AcH2 [Fm-3m] by r2SCAN -> average interband ε₂ between 800 and 2500 nm 0.00